[LDA] Heusler TiCu₂In (Fm3̄m, cubic): second-order elastic constant C44 = 97.71 GPa, polycrystalline Poisson's ratio ν (Hill average) = 0.336, longitudinal wave speed cL in a polycrystal = 5.150 km s⁻¹, speed of sound (shear waves, polycrystal) = 2.562 km s⁻¹, θD from elastic constants = 354.2 K